First-principles data

Compound, Symmetry, Case, Method, Remark, Result
Y4PdNi, C2/c, -, GAM, doubtful: it includes the strain energy of another functional's geometry, formation enthalpy -0.17 eV atom⁻¹
(10-10) La4In3 surface, R-3, slab thickness = 8.4 Å, r²SCAN+SOC, doubtful: it includes the strain energy of another functional's geometry, specific surface energy 0.81 J/m^2
MoCrPt14, P4/mmm, "neutral Pt vacancy (site 2 of 5), 32-atom cell", r²SCAN, -, electronic density of states near the Fermi level (within about 0.4 eV) 1.064 states/eV per atom; degree of spin polarisation around E_F 14.54 %; total magnetization of the cell 5.459 Bohr magnetons; highest spin moment of any atom 3.128 Bohr magnetons
IrRh5Al6, C2/m, "Zn on the Al site (next to 2 Ir and 6 Rh), 1 out of 18", BEEF-vdW, doubtful: it includes the strain energy of another functional's geometry, substitution energy E_sub 0.91 eV
La2CuZnSi2, P-6m2, "neutral vacant Si site (next to 3 Zn), supercell of 24 atoms", r²SCAN+SOC, -, electronic density of states near the Fermi level (within about 0.4 eV) 0.679 states/eV per atom
LaPt4Ag, F-43m, "Pd on the Pt site, 1 out of 16", GGA-PBEsol, -, electronic density of states near the Fermi level (within about 0.4 eV) 0.575 states/eV per atom
Nb2Tl5S4Br9, C2/m, "In on the Tl site (6-fold site), 1 out of 10", GGA-PBEsol, -, substitution energy E_sub 0.41 eV
(010) Mo2RuTe4 surface, P-1, slab thickness = 13.9 Å, HSEsol, doubtful: it includes the strain energy of another functional's geometry, specific surface energy 0.28 J/m^2